Simulation summary

[SevenNet-l3i5 (machine-learned potential)] Au2AgCuIn2 (P-4m2, No. 115) (remark: doubtful: the cell is unstable against strain in DFT): elastic tensor component C11 = 61.56 GPa, elastic tensor component C12 = 78.49 GPa, elastic tensor component C13 = 68.81 GPa, elastic tensor component C33 = 79.44 GPa, elastic tensor component C44 = 12.85 GPa
[HSE06 hybrid DFT] Tl3SCl (C2/m, No. 12): theoretical energy gap = 0.59 eV
[MACE-MPA-0 (machine-learned potential)] Ag2BiGaSe4 (I-4, No. 82): E_form = -0.33 eV atom⁻¹
[r2SCAN+rVV10] SnSeS4 (P2/m): smallest first-neighbour distance of tin = 2.561 Å, distance from Sn to its farthest first-shell neighbor = 2.565 Å
[HSE06 hybrid DFT] CoNi5 (P-62m), on the lattice of CoPd5 (remark: doubtful: the run may have ended in a false, metastable or unconverged electronic or spin state): DOS near EF (about ±0.2 eV) = 0.427 states/eV per atom, spin polarization near EF = -40.71 %, maximum atom-resolved spin moment = 2.199 μB
[rVV10] TaVN (P-3m1): DOS near EF (about ±0.2 eV) = 0.639 states/eV per atom
[Stillinger-Weber (force field)] ordered ZnS0.4Te0.6 (R3m, No. 160): elastic tensor component C44 = 26.65 GPa, Hill-averaged Poisson ratio = 0.329, vL (polycrystal) = 5.102 km/s, transverse elastic wave velocity in the polycrystal = 2.574 km/s, ΘD (elastic) = 293.8 K
[DFT (PBEsol)] Ta2B (R3m, No. 160): E_form = -0.31 eV atom⁻¹
[DFT (PBEsol)] Mo4GaGeC2 (P-6m2, No. 187): elastic tensor component C33 = 337.3 GPa, elastic tensor component C44 = 130.7 GPa, Hill-averaged Poisson ratio = 0.297, vL (polycrystal) = 6.368 km/s, transverse elastic wave velocity in the polycrystal = 3.422 km/s, ΘD (elastic) = 483.4 K
[DFT (PBEsol)] CoPt2Al4 (R-3m, No. 166): DOS near EF (about ±0.2 eV) = 0.184 states/eV per atom, arithmetic mean of the Voigt and Reuss shear moduli = 85.20 GPa, Hill-averaged Young's modulus = 219.1 GPa, elastic tensor component C11 = 290.9 GPa, elastic tensor component C12 = 117.8 GPa, elastic tensor component C13 = 109.1 GPa
[HSE06 hybrid DFT] ZrTi3N4O2 (Cm, No. 8): theoretical energy gap = 1.38 eV
[HISS+SOC] MgCd3Hg2S6 (P3m1): theoretical direct gap Eg,dir = 1.795 eV, directional harmonic mean hole mass ⟨1/mh*⟩⁻¹ = 0.428 m_0
[HSE06 hybrid DFT] MnSi4 (Im-3m), on the lattice of MnGe4: theoretical energy gap = 0.00 eV
[DFT (PBEsol)] Co5IrNi3 (P31m): DOS near EF (about ±0.4 eV) = 1.290 states/eV per atom, spin polarization near EF = -37.28 %, arithmetic mean of the Voigt and Reuss shear moduli = 126.1 GPa, Hill-averaged Young's modulus = 322.0 GPa, highest Γ-point phonon frequency of the simulation cell = 285.4 1/cm, maximum atom-resolved spin moment = 1.725 μB
[DFT (PBEsol)] Mg2AuAg (Fm-3m, No. 225) (remark: without LO-TO splitting): top zone-centre optical mode = 258 1/cm
[PET-OMat-S+D3(BJ) (machine-learned potential)] In3Al2As3Sb2 (R3m, No. 160) (remark: without LO-TO splitting): top zone-centre optical mode = 356 1/cm